AlCl3 (C2/m), at 2 GPa | HSE06@PBE | theoretical band gap: 6.4 eV
Al$_{3}$SbAs$_{2}$ (P3m1) | PET-OMat-S+D3(BJ) (machine-learned potential) | lowest optical phonon at the zone centre (negative if imaginary): 49.70 cm⁻¹
ordered Sn$_{0.375}$Ge$_{0.625}$ (P3m1), -0.5% (0001) biaxial strain | PBEsol | lattice constant a: 4.219 Å | lattice constant c: 13.95 Å | density: 5.555 g/cm³ | mean distance to the nearest neighbour: 2.540 Å | shortest distance from Ge to its first shell of neighbours: 2.457 Å | longest distance from Ge to its first shell of neighbours: 2.629 Å
Sc$_{2}$MoN$_{2}$O$_{2}$ (P$\bar{6}$m2) | PBEsol | density of states within about 0.2 eV of the Fermi level: 0.387 states/eV per atom